Within LAK on r2SCAN geometries, an O atom (bonded to 2 In and 1 Zn; 2.86 Å from the defect) at an O vacancy (charge +2; the missing O was bonded to 3 In and 1 Ga; nearest metals Ga at 2.1 Å, In at 2.4 Å, In at 2.4 Å, In at 2.6 Å and In at 3.1 Å) in amorphous InGaZnO4 of low density (5.53 g/cm³) (remark: such values missed their lab check; a learned potential made the glass) is found to have a NQCC C_Q for ¹⁷O of 6.26 MHz.